Computed values

With DFT (PBE), we obtain for Al7PAs6 (Imm2, #44) (under biaxial strain of -1% in the (001) plane) a calculated VBM–CBM gap of 1.35 eV.
With DFT-LDA, we obtain for ZnIn2SnO6 (P-6m2) a V/N of 12.4 Å3/atom.